formula & case & theory & remark & a-axis high-frequency permittivity ε$_∞$ & ε^∞_bb & optical permittivity ε$_∞$ along c \\
\hline
8-formula-unit perovskite SrTiO$_3$ cell containing 2 H in interstitial positions and 1 vacant Sr site & lowest-energy ordering sampled, stress-free Pm structure, pseudocubic axes labeled so that a ≤ b ≤ c & PBEsol on r2SCAN+rVV10 geometries & this method missed its lab check & 5.94 & 5.57 & 5.66 \\
anatase cell of 16 TiO$_2$ units in which bismuth replaces 2 of the titanium atoms and 1 oxygen atom is missing & lowest-energy configuration found, relaxed to zero stress, space group P$\bar{1}$, parent anatase axes with a ≤ b & DFT (LDA) & the same calculation in PBEsol on the r2SCAN+rVV10 structure missed its lab check; the anatase cell is partly reconstructed & 6.41 & 6.72 & 6.13 \\
perovskite SrTiO$_3$ with 1 Bi and 1 Li both substituting for Sr per 4 formula units & lowest-energy ordering sampled, stress-free Pm structure, pseudocubic axes labeled so that a ≤ b ≤ c & PBEsol on r2SCAN+rVV10 geometries & this method missed its lab check & 6.16 & 6.11 & 5.73 \\
MgO in the rock-salt structure with Be occupying 2 of the 16 Mg sites in the cell & one quasi-random cell, (111) film clamped to the lattice of VN, space group P1, pseudocubic axes a ≤ b ≤ c & PBEsol on r2SCAN+rVV10 geometries & this method missed its lab check & 3.16 & 3.16 & 3.18 \\